- Al8P5As3 (Pm): HISS (remark: doubtful: it includes the strain energy of another functional's geometry) energy relative to the Amm2 ordering with 38% unlike pairs -0.307 meV/atom